Computed values

Compound	Theory	Remark	Acid dissociation exponent at 25 °C
the aqueous equilibrium [GaCl3(H2O)] ⇌ [GaCl3(OH)]⁻ + H⁺	r2SCAN-D4/SMD//B3LYP-D4 with 12 explicit outer waters	the same calculation in ωB97M-V/SMD missed its lab check; the method's mean absolute error on like measurements is 2.6 log units	1.2